First-principles data

* (101) surface of α-cristobalite SiO2 with a single-silanol density of 4.9 nm⁻², O atom (in a molecule with no bond to the surface; bonded to H and C; donating an H bond to O) of intact adsorbed EtCOOH, coverage 0.61 × 10¹⁴ cm⁻²: r²SCAN ΔSCF on r²SCAN+rVV10 geometries (remark: its lab check passed, but had no case like this) core-level O 1s binding energy (from the vacuum level of the adsorbate-free surface, calibrated to one measured line) 539.33 eV, core-level O 1s binding-energy shift (relative to the substrate's own line) 1.36 eV, initial-state part of the O 1s shift (relative to the substrate's own line) 0.99 eV, final-state (screening) part of the O 1s shift (relative to the substrate's own line) 0.37 eV